RPBE on r2SCAN geometries predicts that substitutional Be solute on the Ru site at a coherent (111) twin boundary in Ru (elemental ruthenium) (space group Fm$\bar{3}$m, no. 225) (remark: not checked against measurements; the reference site may not be converged) has an E$_{seg}$ at the site nearest the fault plane, negative for binding of -0.050 eV and a ΔE$_{seg}$ (most favorable site near the fault, negative = segregation favored) of -0.068 eV.
HSE06 (partly with r2SCAN force constants) + T-matrix and Boltzmann transport gives Rh substituting for In ($\mathrm{Rh_{In}}$) in bixbyite diindium trioxide (space group Ia$\bar{3}$, no. 206) (In site with S$_6$ symmetry, neutral charge state, defect concentration 1 × 10²⁰ cm⁻³) (remark: the same calculation in r2SCAN missed its lab check) an average mass-only phonon-defect scattering rate at 0.5 THz of 0.00016 ns⁻¹, an average mass-only phonon-defect scattering rate at 1 THz of 0.0025 ns⁻¹, an average mass-only phonon-defect scattering rate at 1.5 THz of 0.014 ns⁻¹, an average mass-only phonon-defect scattering rate at 2 THz of 0.053 ns⁻¹, an average mass-only phonon-defect scattering rate at 3 THz of 0.82 ns⁻¹ and an average mass-only phonon-defect scattering rate at 4 THz of 1.2 ns⁻¹.
ωB97M-V//ωB97X-D3(BJ) predicts that H-atom loss on electron ionization of gaseous SnH$_2$(NH$_3$) (products: SnH(NH$_3$)⁺ + H + 2 e⁻) (remark: not checked against measurements) has a 0 K thermochemical threshold energy of 8.85 eV.
ωB97M(2)//PBE0-D3(BJ) predicts that the gas-phase reaction HCl → Cl + H (remark: not checked against measurements) has a reaction enthalpy Δ$_r$H at T = 298 K of 428.9 kJ/mol.